Computed values

When NbCrCN (R3m, no. 160) is calculated with TM, the magnetic moment is 0.49 μB per atom.